reaction Ir(acac)(CO)* → Ir(acac)* + CO* on Ir(211), acac: acetylacetonate by r2SCAN+rVV10//rev-vdW-DF2 (remark: the same calculation in rev-vdW-DF2 missed its lab check) => energy barrier for the surface reaction from the adsorbed initial state 0.15 eV
reaction Mo(N(CH3)2)2* → Mo(CH3NCH2)(N(CH3)2)* + H* on Mo(321) by r2SCAN+rVV10//rev-vdW-DF2 (remark: the same calculation in rev-vdW-DF2 missed its lab check) => energy barrier for the surface reaction from the adsorbed initial state 0.59 eV
CH3CH(CH3)NCH(a) → CH3C(CH3)NCH(a) + H(a) on NiSi(111)-Ni/Si by r2SCAN+rVV10//rev-vdW-DF2 (remark: the same calculation in rev-vdW-DF2 missed its lab check) => energy barrier for the surface reaction from the adsorbed initial state 1.05 eV
HCOO(a) → CO2(a) + H(a) on the Cu(111) facet by rev-vdW-DF2 (remark: this method missed its lab check) => energy barrier for the surface reaction from the adsorbed initial state 1.09 eV
SiH2CH3(ads) → CH3(ads) + SiH2(ads) on Ni(111) by optB88-vdW//rev-vdW-DF2 (remark: the same calculation in rev-vdW-DF2 missed its lab check) => energy barrier for the surface reaction from the adsorbed initial state 0.99 eV
reaction CpH* → (Cp)* + H* on Si-terminated ZrSi2(021) (axes c < a < b) by RPBE//rev-vdW-DF2 => energy barrier for the surface reaction from the adsorbed initial state 0.91 eV, TS energy vs. gas-phase reactant 0.64 eV
reaction Ti(N(CH3)2)2(C2H5)Cl* → Ti(N(CH3)2)2Cl* + C2H5* on Al-terminated Al3Ti(110) by r2SCAN+rVV10//rev-vdW-DF2 (remark: the same calculation in rev-vdW-DF2 missed its lab check; may include the slab's own magnetism) => energy barrier for the surface reaction from the adsorbed initial state 0.66 eV
CH3C(CH2)NCCH2_ads → CH3C(CH)NCCH2_ads + H_ads on silicon-terminated CoSi2(111) by r2SCAN+rVV10//rev-vdW-DF2 (remark: the same calculation in rev-vdW-DF2 missed its lab check) => energy barrier for the surface reaction from the adsorbed initial state 0.33 eV, TS energy vs. gas-phase reactant -2.41 eV
reaction Ru(tmm)* → Ru* + tmm* on Al-terminated RuAl(100), tmm: trimethylenemethane by r2SCAN+rVV10//rev-vdW-DF2 (remark: the same calculation in rev-vdW-DF2 missed its lab check) => energy barrier for the surface reaction from the adsorbed initial state 1.86 eV
transformation of surface-bound Ti(NH3)Cl2 into surface-bound Ti(HCl)(NH2)Cl on the nitrogen/titanium-terminated (100) face of TiN by r2SCAN+rVV10//rev-vdW-DF2 (remark: the same calculation in rev-vdW-DF2 missed its lab check) => energy barrier for the surface reaction from the adsorbed initial state 1.68 eV
CH2CC(a) → CHCC(a) + H(a) on the Ru(0001) facet by rev-vdW-DF2 (remark: this method missed its lab check) => energy barrier for the surface reaction from the adsorbed initial state 0.69 eV
the reaction BHF2* → BF2* + H* on W(110) by RPBE//rev-vdW-DF2 => energy barrier for the surface reaction from the adsorbed initial state 0.16 eV, TS energy vs. gas-phase reactant -0.44 eV
the reaction CH3CHCH2* → CH3CHCH* + H* on Si-terminated MnP-type RhSi(011) (axes b < a < c) by rev-vdW-DF2 (remark: this method missed its lab check) => energy barrier for the surface reaction from the adsorbed initial state 0.86 eV, TS energy vs. gas-phase reactant -0.10 eV
the reaction SiHF* → SiH* + F* on Si-terminated tetragonal MoSi2(112) by optB88-vdW//rev-vdW-DF2 (remark: the same calculation in rev-vdW-DF2 missed its lab check; the surface itself rearranges) => energy barrier for the surface reaction from the adsorbed initial state 0.60 eV
N2(ads) → 2 N(ads) on Rh(111) covered with 7.9 NH nm⁻², 1.01 nm² cell by rev-vdW-DF2 (remark: this method missed its lab check on clean surfaces' barriers; the layer rearranges into a higher form than its reference, and a lower one may exist) => energy barrier for the surface reaction from the adsorbed initial state 3.43 eV, E_TS − E(separately adsorbed products) 1.76 eV, TS energy vs. gas-phase reactant 3.17 eV, E_TS(covered) − E_TS(clean), both relative to the gas phase 1.61 eV
SiCl3F(ads) → SiCl2F(ads) + Cl(ads) on Ni-terminated δ-Ni2Si(100) (axes b < a < c) by rev-vdW-DF2 (remark: this method missed its lab check) => energy barrier for the surface reaction from the adsorbed initial state 0.34 eV, TS energy vs. gas-phase reactant -0.54 eV
cyclo[CH2CH2CHCHCH]* dissociation to CpH* and H* over Hf/N-terminated HfN(100) by RPBE//rev-vdW-DF2 (remark: the program warned about an electronic state) => energy barrier for the surface reaction from the adsorbed initial state 1.00 eV
the reaction SiClI* → SiI* + Cl* on Co/Si-terminated CoSi(100) by r2SCAN+rVV10//rev-vdW-DF2 (remark: the same calculation in rev-vdW-DF2 missed its lab check; the slab's lower magnetic state isn't used) => energy barrier for the surface reaction from the adsorbed initial state 0.28 eV
BC_ad → B_ad + C_ad on NbSi2(10-12) (Si termination) by optB88-vdW//rev-vdW-DF2 (remark: the same calculation in rev-vdW-DF2 missed its lab check; the saddle has no imaginary mode on a rigid slab; the surface itself rearranges; the barrier may be too low, as DFT didn't follow the whole path) => energy barrier for the surface reaction from the adsorbed initial state 1.31 eV
splitting of Al(CH3)F* into AlF* and CH3* on Al-terminated γ-TiAl(110) by r2SCAN+rVV10//rev-vdW-DF2 (remark: the same calculation in rev-vdW-DF2 missed its lab check; only an estimate, as no saddle converged; the slab's lower magnetic state isn't used; the top lies below the separated reactants or products) => energy barrier for the surface reaction from the adsorbed initial state 0.60 eV
cleavage of oxygen from surface-bound WOF2, with WF2 and O both staying adsorbed, on tetragonal WSi2(112) terminated by silicon by rev-vdW-DF2 (remark: this method missed its lab check) => energy barrier for the surface reaction from the adsorbed initial state 0.77 eV, TS energy vs. gas-phase reactant -2.70 eV
cleavage of adsorbed CH3CHC into adsorbed CH2CHC and one H adatom on the Si-terminated (021) face of TiSi2 in the C49 structure (lattice constants ordered a < c < b) by RPBE//rev-vdW-DF2 => energy barrier for the surface reaction from the adsorbed initial state 1.03 eV
CH3CH(C)CH3(a) → CH3C(C)CH3(a) + H(a) on NiAl(110)-Al/Ni by RPBE//rev-vdW-DF2 => energy barrier for the surface reaction from the adsorbed initial state 0.90 eV
CH3CH(a) → CH2CH(a) + H(a) on the Pt(111) facet by RPBE//rev-vdW-DF2 => energy barrier for the surface reaction from the adsorbed initial state 0.74 eV
the reaction Mo(NH2)Br* → Mo(HBr)(NH)* on Mo/N-terminated β-Mo2N(001) by RPBE//rev-vdW-DF2 (remark: the program warned about an electronic state; only an estimate, as no saddle converged) => energy barrier for the surface reaction from the adsorbed initial state 2.55 eV
formation of 2 CH* from C2H2* on the Ru/Si termination of CsCl-type RuSi(110) by optB88-vdW//rev-vdW-DF2 (remark: the same calculation in rev-vdW-DF2 missed its lab check) => energy barrier for the surface reaction from the adsorbed initial state 1.21 eV, TS energy vs. gas-phase reactant -0.56 eV
Pt(PF3)4* → Pt(PF3)3* + PF3* on Si-terminated PtSi(011) (b < a < c) by r2SCAN+rVV10//rev-vdW-DF2 (remark: the same calculation in rev-vdW-DF2 missed its lab check; DFT didn't follow the whole path) => energy barrier for the surface reaction from the adsorbed initial state 0.34 eV, TS energy vs. gas-phase reactant -0.31 eV
bond cleavage in Ta(CH3)2Cl* yielding Ta(CH3)2* + Cl* on ε-TaN(10-11) terminated by N atoms by r2SCAN+rVV10//rev-vdW-DF2 (remark: the same calculation in rev-vdW-DF2 missed its lab check) => energy barrier for the surface reaction from the adsorbed initial state 0.20 eV
reaction Al(Me-amd)Cl2* → AlCl2* + Me-amd* on Al-terminated θ-CuAl2(001), Me-amd: N,N'-dimethylacetamidinate by rev-vdW-DF2 (remark: this method missed its lab check) => energy barrier for the surface reaction from the adsorbed initial state 0.51 eV, TS energy vs. gas-phase reactant -1.39 eV
the reaction Al(acac)* → Al* + acac* on Al/Ir-terminated IrAl(110), acac: acetylacetonate by rev-vdW-DF2 (remark: this method missed its lab check) => energy barrier for the surface reaction from the adsorbed initial state 2.46 eV
the reaction AlClF2* → AlClF* + F* on Al/Co-terminated CoAl(110) by optB88-vdW//rev-vdW-DF2 (remark: the same calculation in rev-vdW-DF2 missed its lab check) => energy barrier for the surface reaction from the adsorbed initial state 0.72 eV, TS energy vs. gas-phase reactant -1.29 eV
the reaction PF3* → PF2* + F* on Co(0001) by r2SCAN+rVV10//rev-vdW-DF2 (remark: the same calculation in rev-vdW-DF2 missed its lab check) => energy barrier for the surface reaction from the adsorbed initial state 1.09 eV, TS energy vs. gas-phase reactant -0.68 eV